Computed values

With LDA on r2SCAN+rVV10 geometries, we obtain for a shorted FeCAP made of (111)-oriented Pca21 Hf0.5Zr0.5O2 and Ru(0001) electrodes (6 cation planes thick, ordered alloy, hcp Ru strained to fit the film, abrupt single-domain model, polarization counted from cubic fluorite, with 1/4 O removed for each outermost cation at its top interface) (remark: not checked against measurements; such voltages were far off in lab checks, mostly with the wrong sign) a built-in bias from the top-minus-bottom electron barrier difference at zero electric displacement of -0.13 V.

With LDA on r2SCAN+rVV10 geometries, we obtain for a shorted capacitor of polar (Pca21) Hf0.5Zr0.5O2 (001) between Mo(110) electrodes (8 cation planes thick, ordered alloy, bcc Mo strained to fit the film, abrupt single-domain model, polarization counted from cubic fluorite, with 1/2 O added for each outermost cation at its top interface) (remark: not checked against measurements; such voltages were far off in lab checks, mostly with the wrong sign) a built-in bias from the top-minus-bottom electron barrier difference at zero electric displacement of -0.03 V.

Calculations on a shorted FeCAP made of (001)-oriented Pca21 Hf0.5Zr0.5O2 and W(110) electrodes (8 cation planes thick, ordered alloy, bcc W strained to fit the film, abrupt single-domain model, polarization counted from cubic fluorite, with Y in place of all the outermost cations and 1/2 O removed for each outermost cation at its top interface) with RPBE on r2SCAN+rVV10 geometries (remark: not checked against measurements; such voltages were far off in lab checks, mostly with the wrong sign) yield a built-in bias from the top-minus-bottom electron barrier difference at zero electric displacement of 0.15 V.

Calculations on (0001)-oriented wurtzite Al0.67Sc0.33N between shorted (111)-oriented aluminum electrodes (8 cation planes thick, ordered alloy with zigzag chains of the rarer cation, fcc Al strained to fit the film, abrupt single-domain model, with 1/3 N removed and 1/3 O added for each outermost cation at its top interface) with RPBE on r2SCAN+rVV10 geometries (remark: not checked against measurements; an electrode reconstructed; such voltages were far off in lab checks, mostly with the wrong sign) yield a built-in bias from the top-minus-bottom electron barrier difference at zero electric displacement of -0.34 V.

Calculations on a shorted FeCAP made of (001)-oriented Pca21 Hf0.5Zr0.5O2 and (111)-oriented, titanium-terminated TiN electrodes (8 cation planes thick, ordered alloy, rock-salt TiN strained to fit the film, abrupt single-domain model, polarization counted from cubic fluorite, with 1 O removed for each outermost cation at its top interface) with LDA on r2SCAN+rVV10 geometries (remark: not checked against measurements; a band edge is near the Fermi level in r2SCAN+rVV10, so carriers may spill into the film; such voltages were far off in lab checks, mostly with the wrong sign) yield a built-in bias from the top-minus-bottom electron barrier difference at zero electric displacement of -0.01 V.

Calculations on an MFM capacitor at 0 V (ferroelectric: tetragonal P4mm PbTiO3 (001), both electrodes: Pt (001)) (17 cation planes thick, ending in TiO2, fcc Pt strained to fit the film, abrupt single-domain model, with Zr in place of all the outermost cations at its top interface) with PBEsol on r2SCAN+rVV10 geometries (remark: not checked against measurements; a band edge is near the Fermi level in r2SCAN+rVV10, so carriers may spill into the film; such voltages were far off in lab checks, mostly with the wrong sign) yield a built-in bias from the top-minus-bottom electron barrier difference at zero electric displacement of 0.35 V.